Relaxed structures from a DFT study of As on Mg's site in MgZnO2 (Pmc21)

They can include metastable forms and reference structures, such as a clean host or a free molecule. Learned potentials proposed many of the starting structures, and made any amorphous part.

A periodic cell (AsMg15O32Zn16, charge +3), relaxed in r2SCAN with forces of up to 0.35 eV/Å left:
64
Lattice="-6.5291 5.614 5.1527 -6.5291 5.614 -5.1527 -6.5291 -5.614 5.1527" pbc="T T T"
Mg -9.792 4.667 -2.567
Mg -6.527 4.652 -2.515
O -8.16 3.757 -2.008
O -4.892 3.757 -2.009
O -9.785 6.542 -1.986
Mg -9.752 0.927 -0.015
Mg -3.299 0.927 -0.015
Mg -6.526 0.984 0.013
Zn -8.153 3.749 -0.016
Zn -4.902 3.748 -0.016
Zn -11.448 3.873 -0.039
Mg -13.055 6.592 0.004
Mg -9.796 6.55 -0.001
Zn -11.26 9.277 -0.048
O -11.639 1.728 0.5
O -8.184 1.881 0.592
O -4.868 1.881 0.592
O -13.056 4.702 0.626
O -9.807 4.668 0.589
O -6.527 4.713 0.613
O -11.42 7.48 0.602
O -13.055 10.54 0.552
Mg -6.526 -0.932 2.547
Mg -9.789 -0.946 2.586
Zn -8.149 1.868 2.572
Zn -4.905 1.867 2.571
Mg -6.526 4.579 2.554
Mg -13.055 4.68 2.602
Mg -9.793 4.656 2.557
Zn -14.672 7.478 2.598
Zn -11.439 7.478 2.596
Zn -14.691 1.871 2.734
Zn -11.42 1.873 2.735
O -14.69 3.744 3.143
O -11.42 3.746 3.144
O -8.142 -1.867 3.172
O -4.91 -1.868 3.172
O -13.055 0.917 3.162
O -9.796 0.929 3.167
O -6.527 0.925 3.187
O -8.161 3.763 3.179
O -4.891 3.762 3.178
O -16.335 6.524 3.185
O -13.055 6.542 3.196
O -9.775 6.526 3.185
As -6.523 -4.693 5.126
Zn -8.134 -1.742 5.114
Mg -13.056 0.95 5.147
Zn -8.32 3.663 5.107
Zn -14.667 3.767 5.143
Zn -11.443 3.765 5.144
Mg -9.785 0.936 5.153
O -7.939 -3.887 5.65
O -9.775 -0.947 5.741
O -14.681 1.86 5.731
O -11.429 1.858 5.732
O -13.055 4.709 5.739
O -8.161 1.866 5.756
O -16.31 4.704 5.77
O -9.801 4.704 5.769
Mg -9.788 -0.959 7.709
Zn -14.825 1.947 7.661
Zn -11.285 1.945 7.662
O -13.054 0.892 8.565

A periodic cell (AsMg15O32Zn16, charge +1), relaxed in r2SCAN with forces of up to 0.47 eV/Å left:
64
Lattice="-6.5291 5.614 5.1527 -6.5291 5.614 -5.1527 -6.5291 -5.614 5.1527" pbc="T T T"
O -6.525 4.89 -4.405
Mg -6.526 4.7 -2.356
O -8.188 3.742 -2.032
O -4.863 3.743 -2.033
O -9.816 6.518 -2.003
Zn -8.209 3.711 -0.053
Zn -4.845 3.711 -0.053
Mg -9.821 0.957 0.013
Mg -6.526 0.98 0.011
Mg -3.231 0.957 0.013
Zn -11.439 3.758 0.005
Mg -9.844 6.551 -0.033
Zn -11.398 9.345 0.005
O -6.527 4.57 0.427
O -8.198 1.852 0.59
O -4.854 1.852 0.591
O -13.055 4.687 0.597
O -9.814 4.673 0.602
O -11.455 7.488 0.583
O -11.6 1.767 0.695
Mg -6.526 4.599 2.402
Mg -9.769 -0.965 2.555
Mg -6.526 -0.976 2.567
Mg -3.282 -0.966 2.555
Zn -8.146 1.875 2.575
Zn -4.906 1.873 2.575
Mg -13.055 4.683 2.573
Mg -9.758 4.68 2.579
Zn -14.692 7.471 2.578
Zn -11.421 7.472 2.579
Zn -14.671 1.867 2.805
Zn -11.439 1.867 2.805
O -14.702 3.79 3.121
O -11.407 3.79 3.121
O -8.152 -1.894 3.187
O -4.9 -1.894 3.187
O -9.764 0.905 3.15
O -6.526 0.901 3.166
O -8.12 3.769 3.182
O -4.932 3.767 3.182
O -13.056 6.546 3.19
O -16.355 6.554 3.197
O -9.757 6.555 3.196
O -13.055 0.946 3.353
As -6.527 -4.69 5.114
Mg -9.736 0.938 5.12
Mg -6.526 0.948 5.134
Zn -14.693 3.808 5.114
Zn -11.414 3.806 5.114
Zn -8.144 -1.854 5.157
Zn -8.182 3.733 5.157
Mg -13.055 0.965 5.389
O -14.796 1.93 5.601
O -11.314 1.929 5.602
O -8.126 1.876 5.735
O -16.347 4.717 5.743
O -9.762 4.718 5.743
O -7.982 -3.846 5.848
O -9.769 -0.941 5.754
O -13.053 4.712 5.751
O -13.056 0.916 7.499
Zn -14.728 1.895 7.594
Zn -11.385 1.894 7.596
Mg -9.822 -0.935 7.732

A periodic cell (AsMg15O32Zn16, charge +2, atomic moments summing to 0.8 μB), relaxed in r2SCAN with forces of up to 0.19 eV/Å left:
64
Lattice="-6.5291 5.614 5.1527 -6.5291 5.614 -5.1527 -6.5291 -5.614 5.1527" pbc="T T T"
Mg -6.525 4.647 -2.543
O -8.16 3.756 -2.012
O -4.891 3.755 -2.011
O -9.787 6.538 -1.991
As -13.055 0.944 0.025
Mg -9.735 0.93 -0.03
Mg -3.317 0.93 -0.03
Mg -6.526 0.973 -0.007
Zn -4.901 3.75 -0.018
Zn -11.428 3.841 -0.038
Zn -8.152 3.751 -0.019
Mg -9.79 6.561 -0.011
Zn -11.316 9.302 -0.044
O -11.48 1.826 0.527
O -13.055 10.385 0.544
O -8.163 1.879 0.581
O -4.888 1.878 0.581
O -13.055 4.699 0.604
O -9.793 4.686 0.584
O -6.526 4.717 0.601
O -11.419 7.477 0.585
Mg -6.526 -0.94 2.545
Mg -3.263 -0.95 2.569
Mg -9.789 -0.949 2.569
Zn -8.152 1.866 2.565
Zn -4.902 1.864 2.565
Mg -6.526 4.605 2.551
Mg -13.056 4.671 2.58
Mg -9.793 4.655 2.552
Zn -14.68 7.481 2.577
Zn -11.432 7.481 2.576
Zn -14.696 1.873 2.653
Zn -11.414 1.875 2.655
O -13.055 0.917 3.141
O -14.689 3.745 3.141
O -11.422 3.747 3.143
O -8.148 -1.866 3.154
O -4.904 -1.866 3.154
O -9.795 0.925 3.162
O -6.527 0.921 3.174
O -8.16 3.759 3.159
O -4.892 3.758 3.158
O -16.33 6.525 3.166
O -13.056 6.539 3.175
O -9.78 6.526 3.166
Zn -8.153 -1.773 5.114
Mg -9.791 0.947 5.142
Mg -13.055 0.953 5.122
Mg -6.526 0.968 5.144
Zn -8.264 3.688 5.109
Zn -14.672 3.754 5.137
Zn -11.439 3.754 5.138
O -8.1 -3.79 5.678
O -9.789 -0.929 5.736
O -14.676 1.857 5.73
O -11.434 1.857 5.73
O -8.162 1.862 5.738
O -13.056 4.705 5.732
O -16.311 4.698 5.751
O -9.799 4.698 5.75
Mg -9.788 -0.96 7.704
Zn -14.77 1.916 7.678
Zn -11.339 1.916 7.679
O -13.054 0.91 8.501

A periodic cell (AsMg39O80Zn40, charge +3), relaxed in r2SCAN:
160
Lattice="13.0582 0 0 6.5291 5.614 -10.3053 6.5291 11.228 5.1527" pbc="T T T"
Mg 9.806 4.635 -7.692
Mg 16.31 4.637 -7.693
Mg 13.058 4.651 -7.713
Zn 11.445 7.495 -7.698
Zn 14.674 7.492 -7.699
Mg 9.81 10.29 -7.7
Mg 13.058 10.282 -7.713
Mg 16.306 10.288 -7.703
Mg 19.587 10.306 -7.687
Mg 6.529 4.648 -7.611
Zn 8.169 7.489 -7.49
Zn 17.956 7.487 -7.489
O 17.953 9.372 -7.161
O 21.221 9.373 -7.159
O 6.533 6.524 -7.086
O 9.792 6.523 -7.128
O 13.059 6.522 -7.115
O 16.329 6.524 -7.129
O 11.428 9.368 -7.129
O 14.687 9.366 -7.132
O 13.058 12.159 -7.111
O 16.315 12.158 -7.104
O 19.587 12.168 -7.11
O 22.86 12.158 -7.103
Zn 11.44 3.744 -5.163
Zn 14.677 3.741 -5.161
Zn 14.866 14.874 -5.193
Zn 24.306 14.874 -5.189
Zn 4.884 3.719 -5.127
Zn 8.172 3.716 -5.125
Mg 6.529 6.543 -5.073
Mg 9.82 6.549 -5.127
Mg 16.295 6.55 -5.128
Mg 13.057 6.567 -5.143
Zn 8.167 9.365 -5.128
Zn 11.433 9.35 -5.135
Zn 14.676 9.351 -5.138
Zn 17.943 9.365 -5.13
Mg 9.796 12.161 -5.13
Mg 13.058 12.163 -5.142
Mg 16.32 12.161 -5.13
Mg 19.588 12.193 -5.14
Zn 17.983 14.967 -5.126
Zn 21.188 14.967 -5.127
O 8.176 7.466 -4.591
O 11.433 7.467 -4.55
O 14.682 7.468 -4.552
O 17.939 7.466 -4.591
O 19.584 10.306 -4.575
O 17.944 13.09 -4.561
O 21.231 13.091 -4.561
O 13.059 16.154 -4.551
O 6.528 4.661 -4.548
O 9.806 4.672 -4.542
O 13.059 4.685 -4.543
O 16.31 4.673 -4.541
O 9.795 10.295 -4.542
O 13.056 10.304 -4.529
O 16.316 10.294 -4.543
O 11.441 13.091 -4.538
O 14.676 13.091 -4.539
O 16.319 15.934 -4.51
O 19.587 15.946 -4.528
O 22.854 15.935 -4.51
Zn 4.913 1.858 -2.56
Zn 8.138 1.857 -2.558
Zn 11.266 1.945 -2.633
Zn 14.845 1.947 -2.63
Mg 6.527 4.638 -2.567
Mg 9.78 4.675 -2.573
Mg 13.057 4.677 -2.59
Mg 16.334 4.675 -2.572
Zn 8.164 7.483 -2.58
Zn 11.431 7.489 -2.561
Zn 14.678 7.489 -2.563
Zn 17.942 7.483 -2.58
Mg 9.797 10.259 -2.568
Mg 13.058 10.264 -2.558
Mg 16.318 10.26 -2.569
Mg 19.587 10.263 -2.598
Zn 17.959 13.082 -2.578
Zn 21.223 13.083 -2.578
Zn 11.429 13.076 -2.537
Zn 14.687 13.076 -2.537
O 4.884 3.738 -1.981
O 8.17 3.739 -1.982
O 11.435 3.745 -1.962
O 14.68 3.746 -1.96
O 6.525 6.523 -2.004
O 9.793 6.53 -1.963
O 16.315 6.531 -1.962
O 8.155 9.36 -1.997
O 11.426 9.361 -1.969
O 14.69 9.362 -1.969
O 17.96 9.36 -1.997
O 9.791 12.136 -1.974
O 16.328 12.138 -1.975
O 19.59 12.131 -1.992
O 11.424 14.974 -1.984
O 14.691 14.974 -1.983
O 17.964 14.961 -1.978
O 21.212 14.961 -1.977
O 13.056 6.519 -1.939
O 13.058 12.139 -1.948
Mg 3.303 0.923 0.018
Mg 9.757 0.925 0.018
As 13.058 0.921 0.009
Mg 6.53 0.977 0.039
Zn 4.913 3.753 0.005
Zn 8.148 3.757 0.003
Zn 11.434 3.908 -0.02
Zn 14.694 3.908 -0.018
Mg 6.529 6.575 -0.023
Mg 9.778 6.589 0.009
Mg 13.06 6.616 0.029
Mg 16.34 6.59 0.01
Zn 8.163 9.368 -0.016
Zn 11.432 9.358 0.016
Zn 14.694 9.358 0.016
Zn 17.965 9.368 -0.015
Mg 9.793 12.167 -0.014
Mg 13.059 12.167 0.024
Mg 16.327 12.167 -0.014
Mg 19.589 12.172 -0.04
O 1.42 1.738 0.528
O 11.639 1.739 0.529
O 4.871 1.877 0.612
O 8.188 1.879 0.611
O 3.264 4.688 0.623
O 6.53 4.707 0.612
O 9.8 4.686 0.62
O 13.062 4.704 0.635
O 8.147 7.49 0.59
O 11.411 7.473 0.609
O 14.708 7.473 0.61
O 17.971 7.491 0.591
O 9.787 10.31 0.606
O 13.062 10.301 0.63
O 16.338 10.31 0.606
O 19.592 10.336 0.637
O 11.414 13.069 0.61
O 14.705 13.067 0.612
O 17.975 13.071 0.61
O 21.203 13.07 0.612
Zn 4.899 7.464 2.567
Zn 8.159 7.463 2.566
Zn 11.421 7.496 2.597
Zn 14.696 7.495 2.598
Mg 6.529 10.19 2.567
Mg 9.807 10.263 2.562
Mg 13.058 10.264 2.599
Mg 16.31 10.262 2.563
O 8.165 9.376 3.189
O 11.419 9.377 3.199
O 14.697 9.376 3.199
O 17.952 9.377 3.191
O 9.775 12.13 3.221
O 13.055 12.139 3.218
O 16.337 12.13 3.22
O 19.586 12.112 3.439

A periodic cell (AsMg39O80Zn40, charge +1), relaxed in r2SCAN:
160
Lattice="13.0582 0 0 6.5291 5.614 -10.3053 6.5291 11.228 5.1527" pbc="T T T"
Mg 9.785 4.667 -7.705
Mg 13.059 4.674 -7.736
Mg 16.332 4.664 -7.707
Zn 11.428 7.492 -7.688
Zn 14.683 7.49 -7.69
Mg 9.793 10.29 -7.659
Mg 13.057 10.284 -7.708
Mg 16.322 10.288 -7.66
Mg 19.585 10.305 -7.655
Mg 6.529 4.692 -7.561
Zn 8.139 7.504 -7.506
Zn 17.974 7.498 -7.503
O 9.787 6.542 -7.095
O 13.056 6.539 -7.104
O 16.325 6.539 -7.096
O 11.43 9.373 -7.119
O 14.684 9.372 -7.12
O 17.96 9.388 -7.08
O 21.212 9.392 -7.08
O 13.058 12.16 -7.112
O 16.317 12.168 -7.081
O 19.585 12.174 -7.07
O 22.857 12.171 -7.082
O 6.529 6.542 -6.976
Zn 11.422 3.781 -5.191
Zn 14.694 3.78 -5.193
Zn 14.735 14.984 -5.169
Zn 24.448 14.983 -5.17
Zn 4.88 3.727 -5.105
Zn 8.176 3.727 -5.104
Mg 9.808 6.572 -5.108
Mg 13.057 6.568 -5.128
Mg 16.306 6.571 -5.109
Zn 8.15 9.39 -5.061
Zn 11.435 9.357 -5.13
Zn 14.674 9.358 -5.131
Zn 17.959 9.389 -5.062
Mg 13.059 12.191 -5.143
Mg 16.317 12.212 -5.1
Mg 19.587 12.208 -5.089
Mg 22.859 12.212 -5.102
Zn 17.958 14.979 -5.112
Zn 21.223 14.979 -5.112
Mg 6.529 6.564 -5.006
O 11.456 13.146 -4.553
O 14.663 13.147 -4.552
O 19.59 15.952 -4.55
O 6.529 4.667 -4.511
O 9.793 4.706 -4.518
O 13.059 4.696 -4.53
O 16.322 4.706 -4.518
O 8.18 7.486 -4.535
O 11.436 7.48 -4.529
O 14.679 7.48 -4.531
O 17.935 7.485 -4.538
O 9.815 10.327 -4.549
O 13.056 10.329 -4.525
O 16.297 10.326 -4.549
O 19.584 10.338 -4.469
O 17.949 13.111 -4.512
O 21.227 13.11 -4.514
O 16.298 15.953 -4.525
O 22.882 15.951 -4.526
O 13.06 16.146 -4.426
Zn 11.392 1.88 -2.704
Zn 14.73 1.882 -2.705
Mg 9.806 4.638 -2.552
Mg 13.059 4.628 -2.567
Mg 16.311 4.639 -2.552
Mg 9.82 10.261 -2.583
Mg 13.058 10.271 -2.553
Mg 16.294 10.263 -2.582
Zn 11.445 13.107 -2.556
Zn 14.675 13.11 -2.554
Zn 4.89 1.861 -2.548
Zn 8.168 1.861 -2.55
Mg 6.529 4.632 -2.536
Zn 8.185 7.458 -2.539
Zn 11.441 7.467 -2.534
Zn 14.676 7.469 -2.538
Zn 17.927 7.458 -2.541
Mg 19.586 10.284 -2.467
Zn 17.974 13.091 -2.497
Zn 21.204 13.086 -2.499
O 4.885 3.744 -1.953
O 8.173 3.744 -1.954
O 6.527 6.519 -1.969
O 8.197 9.346 -2.019
O 17.917 9.346 -2.019
O 11.438 9.351 -1.961
O 14.678 9.351 -1.96
O 9.826 12.133 -2.009
O 16.293 12.135 -2.008
O 11.426 14.986 -1.955
O 14.691 14.988 -1.954
O 17.954 15.012 -2.016
O 21.221 15.009 -2.018
O 11.435 3.707 -1.937
O 14.683 3.708 -1.935
O 9.812 6.501 -1.93
O 13.059 6.489 -1.928
O 16.302 6.502 -1.93
O 13.059 12.143 -1.945
O 19.588 12.157 -1.873
As 13.06 0.957 -0.063
Mg 3.252 0.964 0.034
Mg 6.53 0.983 0.03
Mg 9.809 0.963 0.033
Zn 8.165 3.75 0.03
Zn 4.898 3.751 0.031
Zn 11.448 3.783 0.022
Zn 14.671 3.786 0.025
Mg 9.809 6.541 0.041
Mg 16.308 6.543 0.041
Mg 6.529 6.574 0.013
Mg 13.059 6.568 0.042
Zn 8.214 9.315 -0.04
Zn 11.434 9.349 0.029
Zn 14.679 9.347 0.031
Zn 17.9 9.317 -0.041
Mg 9.833 12.165 -0.046
Mg 13.059 12.169 0.032
Mg 16.285 12.165 -0.045
Mg 19.589 12.177 0.19
O 19.586 10.173 0.433
O 17.86 13.142 0.463
O 21.317 13.142 0.462
O 4.869 1.867 0.622
O 8.191 1.866 0.621
O 6.532 4.697 0.621
O 8.179 7.444 0.61
O 17.939 7.445 0.609
O 11.428 7.464 0.629
O 14.688 7.463 0.63
O 9.799 10.308 0.617
O 13.057 10.301 0.646
O 16.315 10.308 0.617
O 11.434 13.073 0.618
O 14.684 13.072 0.618
O 1.456 1.771 0.717
O 11.604 1.769 0.717
O 3.237 4.656 0.661
O 9.825 4.655 0.661
O 13.058 4.683 0.669
O 19.59 12.137 2.341
Mg 6.53 10.215 2.394
Zn 4.895 7.492 2.594
Zn 8.164 7.492 2.595
Zn 11.422 7.505 2.62
Zn 14.689 7.504 2.621
Mg 9.782 10.297 2.587
Mg 13.058 10.278 2.623
Mg 16.334 10.297 2.587
O 8.13 9.399 3.179
O 11.406 9.39 3.201
O 14.71 9.39 3.2
O 17.988 9.4 3.179
O 9.759 12.168 3.228
O 13.058 12.158 3.214
O 16.359 12.168 3.226

A periodic cell (AsMg39O80Zn40, charge +2, atomic moments summing to 0.8 μB), relaxed in r2SCAN with forces of up to 0.12 eV/Å left:
160
Lattice="13.0582 0 0 6.5291 5.614 -10.3053 6.5291 11.228 5.1527" pbc="T T T"
Mg 6.528 4.641 -7.656
Mg 9.808 4.642 -7.708
Mg 16.308 4.642 -7.709
Mg 13.059 4.652 -7.719
Zn 11.441 7.495 -7.715
Zn 14.675 7.492 -7.714
Mg 9.805 10.287 -7.717
Mg 13.057 10.28 -7.723
Mg 16.309 10.287 -7.717
Mg 19.586 10.295 -7.708
Zn 8.181 7.49 -7.603
Zn 17.935 7.491 -7.606
O 17.951 9.372 -7.159
O 21.221 9.371 -7.159
O 6.528 6.53 -7.133
O 9.798 6.524 -7.132
O 13.057 6.524 -7.121
O 16.319 6.523 -7.132
O 11.426 9.37 -7.136
O 14.688 9.369 -7.136
O 13.056 12.155 -7.118
O 16.315 12.156 -7.115
O 19.585 12.159 -7.12
O 22.855 12.155 -7.114
Zn 11.438 3.742 -5.157
Zn 14.679 3.739 -5.155
Zn 14.8 14.909 -5.177
Zn 24.372 14.911 -5.18
Zn 4.884 3.731 -5.146
Zn 8.17 3.732 -5.147
Mg 6.527 6.557 -5.126
Mg 9.809 6.558 -5.142
Mg 13.057 6.569 -5.149
Mg 16.305 6.558 -5.142
Zn 8.164 9.362 -5.142
Zn 11.427 9.356 -5.143
Zn 14.68 9.355 -5.143
Zn 17.944 9.362 -5.142
Mg 13.058 12.171 -5.149
Mg 16.323 12.171 -5.143
Mg 19.588 12.189 -5.15
Mg 22.852 12.171 -5.143
Zn 17.975 14.964 -5.135
Zn 21.201 14.965 -5.139
O 6.527 4.679 -4.565
O 9.803 4.681 -4.552
O 16.311 4.681 -4.551
O 8.167 7.469 -4.589
O 11.429 7.472 -4.562
O 14.685 7.471 -4.562
O 17.946 7.469 -4.589
O 19.584 10.308 -4.571
O 11.434 13.091 -4.553
O 14.683 13.089 -4.552
O 17.951 13.087 -4.563
O 21.225 13.088 -4.564
O 13.057 15.997 -4.583
O 13.059 4.691 -4.548
O 9.792 10.304 -4.546
O 13.055 10.309 -4.54
O 16.318 10.303 -4.547
O 16.324 15.928 -4.527
O 19.589 15.936 -4.537
O 22.85 15.93 -4.528
Zn 4.914 1.867 -2.578
Zn 8.146 1.868 -2.579
Zn 11.328 1.914 -2.594
Zn 14.793 1.914 -2.593
Mg 6.528 4.65 -2.583
Mg 9.785 4.672 -2.582
Mg 13.058 4.676 -2.588
Mg 16.33 4.671 -2.58
Zn 8.159 7.484 -2.585
Zn 11.426 7.49 -2.572
Zn 14.681 7.49 -2.572
Zn 17.948 7.485 -2.585
Mg 9.795 10.264 -2.572
Mg 13.059 10.266 -2.568
Mg 16.322 10.265 -2.572
Mg 19.588 10.265 -2.598
Zn 11.429 13.08 -2.556
Zn 14.696 13.08 -2.555
Zn 17.962 13.085 -2.578
Zn 21.224 13.085 -2.579
O 4.89 3.746 -1.991
O 8.167 3.747 -1.993
O 11.432 3.751 -1.98
O 14.683 3.751 -1.979
O 6.525 6.527 -1.997
O 9.791 6.533 -1.974
O 13.055 6.528 -1.956
O 16.318 6.533 -1.973
O 8.155 9.364 -1.994
O 11.426 9.365 -1.98
O 14.691 9.366 -1.979
O 17.962 9.364 -1.994
O 9.792 12.14 -1.971
O 13.062 12.141 -1.964
O 16.332 12.141 -1.972
O 19.592 12.133 -1.984
O 11.421 14.975 -1.996
O 14.694 14.976 -1.997
O 17.964 14.963 -1.98
O 21.212 14.962 -1.979
Mg 3.329 0.924 -0.006
Mg 9.731 0.924 -0.008
Mg 6.531 0.965 0.015
Zn 4.91 3.755 -0.001
Zn 8.151 3.756 -0.004
Zn 11.419 3.853 -0.018
Zn 14.7 3.855 -0.016
Mg 6.529 6.576 -0.02
Mg 9.782 6.589 -0.001
Mg 13.059 6.598 0.015
Mg 16.335 6.59 -0.001
Zn 8.16 9.369 -0.009
Zn 11.432 9.359 0.007
Zn 14.694 9.359 0.008
Zn 17.968 9.369 -0.008
Mg 9.792 12.174 -0.006
Mg 13.061 12.175 0.007
Mg 16.331 12.176 -0.006
Mg 19.59 12.176 -0.029
As 13.06 0.952 0.095
O 1.602 1.837 0.542
O 11.461 1.833 0.54
O 4.896 1.876 0.598
O 8.165 1.876 0.598
O 3.27 4.702 0.61
O 6.531 4.708 0.606
O 9.791 4.701 0.61
O 13.058 4.699 0.617
O 8.15 7.49 0.586
O 11.417 7.475 0.598
O 14.701 7.475 0.599
O 17.967 7.49 0.586
O 9.79 10.31 0.601
O 13.062 10.307 0.615
O 16.335 10.311 0.599
O 19.592 10.337 0.645
O 11.42 13.079 0.592
O 14.702 13.08 0.591
O 17.977 13.075 0.621
O 21.204 13.072 0.622
Zn 4.896 7.471 2.567
Zn 8.155 7.472 2.567
Zn 11.421 7.491 2.587
Zn 14.692 7.49 2.587
Mg 6.53 10.223 2.588
Mg 9.807 10.258 2.56
Mg 13.059 10.267 2.585
Mg 16.311 10.259 2.558
O 8.166 9.374 3.178
O 11.425 9.371 3.186
O 14.693 9.371 3.183
O 17.95 9.374 3.176
O 9.793 12.128 3.192
O 13.059 12.141 3.195
O 16.326 12.129 3.19
O 19.588 12.134 3.441

A periodic cell (AsMg15O32Zn16, charge +1), relaxed in r2SCAN with forces of up to 0.26 eV/Å left:
64
Lattice="-6.5291 5.614 5.1527 -6.5291 5.614 -5.1527 -6.5291 -5.614 5.1527" pbc="T T T"
Mg -6.525 4.637 -2.556
Mg -9.789 4.664 -2.576
O -8.161 3.749 -1.995
O -4.89 3.749 -1.994
O -9.795 6.532 -1.97
Mg -9.71 0.935 -0.022
Mg -3.339 0.936 -0.023
Mg -6.526 0.953 -0.01
Zn -8.153 3.747 -0.003
Zn -4.901 3.745 -0.002
Zn -11.404 3.828 -0.019
Mg -13.055 6.576 0.005
Mg -9.778 6.571 0
Zn -11.36 9.312 -0.029
As -13.055 0.976 0.093
O -11.295 1.925 0.574
O -8.131 1.874 0.59
O -4.919 1.871 0.59
O -13.054 4.698 0.606
O -9.769 4.711 0.599
O -6.526 4.718 0.61
O -11.412 7.464 0.589
O -13.056 10.248 0.57
Mg -9.791 -0.951 2.576
Mg -6.528 -0.942 2.565
Zn -14.711 1.875 2.611
Zn -11.399 1.878 2.608
Zn -8.153 1.862 2.572
Zn -4.901 1.863 2.572
Mg -6.526 4.628 2.571
Mg -13.056 4.659 2.58
Mg -9.793 4.652 2.562
Zn -14.682 7.479 2.575
Zn -11.43 7.48 2.574
O -13.053 0.918 3.143
O -8.154 -1.859 3.159
O -4.9 -1.858 3.156
O -9.788 0.919 3.182
O -6.526 0.92 3.189
O -14.687 3.749 3.165
O -11.423 3.751 3.166
O -8.161 3.753 3.157
O -4.891 3.754 3.157
O -16.323 6.523 3.171
O -13.055 6.53 3.174
O -9.789 6.524 3.169
Zn -8.177 -1.785 5.136
Mg -13.057 0.955 5.126
Zn -8.224 3.698 5.124
Mg -9.802 0.957 5.153
Zn -14.677 3.748 5.154
Zn -11.433 3.746 5.154
O -8.281 -3.691 5.728
O -14.67 1.861 5.749
O -8.168 1.851 5.742
O -9.813 -0.903 5.751
O -11.441 1.858 5.75
O -16.317 4.694 5.756
O -13.054 4.698 5.75
O -9.794 4.695 5.757
Mg -9.787 -0.962 7.715
Zn -14.74 1.9 7.716
Zn -11.372 1.899 7.717
O -13.058 0.914 8.47

A periodic cell (AsMg15O32Zn16, charge +1), relaxed in r2SCAN with forces of up to 0.21 eV/Å left:
64
Lattice="-6.5291 5.614 5.1527 -6.5291 5.614 -5.1527 -6.5291 -5.614 5.1527" pbc="T T T"
Mg -6.53 4.723 -2.567
O -8.15 3.777 -2.037
O -4.91 3.777 -2.037
O -9.824 6.525 -1.946
Mg -9.723 0.94 -0.007
Mg -3.335 0.94 -0.007
Mg -6.529 0.959 0.004
Zn -11.416 3.761 0.015
Zn -8.17 3.752 -0.041
Zn -4.889 3.753 -0.041
Mg -9.824 6.579 0.015
Zn -11.37 9.381 -0.027
O -6.53 4.678 0.545
O -13.059 10.584 0.522
O -8.142 1.886 0.586
O -4.916 1.886 0.586
O -13.058 4.69 0.605
O -9.794 4.702 0.598
O -11.45 7.528 0.589
O -11.325 1.846 0.688
Mg -6.53 4.566 2.493
Mg -6.53 -0.961 2.593
Mg -9.78 -0.949 2.587
Mg -3.28 -0.949 2.587
Zn -8.156 1.863 2.572
Zn -4.903 1.863 2.572
Mg -13.059 4.666 2.583
Mg -9.79 4.664 2.566
Zn -14.676 7.493 2.581
Zn -11.441 7.493 2.58
Zn -14.72 1.875 2.698
Zn -11.396 1.875 2.698
O -8.159 -1.886 3.185
O -4.901 -1.886 3.185
O -9.763 0.911 3.207
O -6.529 0.914 3.184
O -13.058 0.953 3.21
O -14.697 3.773 3.17
O -11.42 3.773 3.17
O -8.161 3.753 3.167
O -4.899 3.753 3.166
O -16.321 6.539 3.179
O -13.058 6.536 3.184
O -9.797 6.539 3.178
As -6.53 -4.475 5.062
Zn -8.22 3.766 5.126
Zn -8.172 -1.853 5.167
Mg -13.059 0.954 5.183
Mg -9.765 0.965 5.168
Mg -6.53 0.964 5.151
Zn -14.678 3.758 5.154
Zn -11.439 3.758 5.154
O -14.707 1.87 5.714
O -11.411 1.87 5.714
O -8.138 1.914 5.742
O -8.262 -3.768 5.84
O -9.794 -0.912 5.75
O -16.311 4.705 5.767
O -13.059 4.702 5.774
O -9.807 4.705 5.768
Mg -9.798 -0.95 7.718
Zn -14.737 1.887 7.677
Zn -11.381 1.886 7.677
O -13.059 0.847 8.158

A periodic cell (AsMg15O32Zn16, charge +1), relaxed in r2SCAN with forces of up to 0.20 eV/Å left:
64
Lattice="-6.5291 5.614 5.1527 -6.5291 5.614 -5.1527 -6.5291 -5.614 5.1527" pbc="T T T"
Mg -9.799 4.665 -2.557
Mg -6.537 4.669 -2.567
O -8.157 3.761 -1.997
O -4.905 3.763 -2.017
O -9.78 6.556 -1.996
Mg -6.474 0.948 -0.016
Mg -3.329 0.894 -0.042
As -13.028 0.983 0.04
Mg -9.653 0.978 0.003
Zn -8.155 3.75 0.003
Zn -4.899 3.746 -0.015
Zn -11.347 3.828 0.01
Mg -13.054 6.573 0.006
Mg -9.784 6.632 -0.02
Zn -11.395 9.372 -0.024
O -13.173 10.385 0.522
O -8.038 1.883 0.592
O -4.867 1.874 0.585
O -13.043 4.686 0.6
O -6.51 4.72 0.603
O -9.726 4.798 0.58
O -11.433 7.521 0.579
O -10.969 2.115 0.738
Mg -9.806 4.653 2.535
Mg -9.791 -0.938 2.579
Mg -6.532 -0.939 2.577
Zn -14.676 1.862 2.618
Zn -11.346 1.907 2.617
Zn -8.161 1.857 2.569
Zn -4.904 1.87 2.571
Mg -6.555 4.604 2.555
Mg -13.045 4.653 2.576
Zn -14.679 7.486 2.587
Zn -11.436 7.487 2.57
O -13.026 0.937 3.147
O -14.685 3.734 3.143
O -8.158 -1.873 3.165
O -4.911 -1.857 3.174
O -9.757 0.901 3.245
O -6.517 0.926 3.193
O -8.186 3.746 3.158
O -11.423 3.783 3.219
O -4.912 3.765 3.169
O -16.318 6.517 3.183
O -13.052 6.527 3.167
O -9.802 6.527 3.157
Zn -8.134 -1.831 5.13
Mg -13.046 0.959 5.128
Zn -8.287 3.678 5.112
Zn -14.684 3.762 5.142
Mg -9.791 0.925 5.199
Zn -11.456 3.722 5.182
O -8.156 -3.868 5.65
O -14.66 1.884 5.734
O -9.774 -0.965 5.761
O -11.434 1.835 5.802
O -8.161 1.853 5.76
O -16.324 4.711 5.752
O -13.067 4.699 5.762
O -9.822 4.678 5.779
Mg -9.794 -0.969 7.728
Zn -14.762 1.904 7.691
Zn -11.373 1.901 7.768
O -13.145 0.871 8.483
